a P63/mmc Ti2AlN (0001)/P42/nmc ZrO2 (001) junction was studied in r2SCAN+rVV10 (remark: this method failed a lab check: work of separation), where its W_sep equals 3.34 J/m^2.
Within r2SCAN+rVV10, P63/mmc Mg(0001) on P4/mbm KAlF4(001) (remark: this method failed a lab check: work of separation) is found to have a W_sep of 0.11 J/m^2.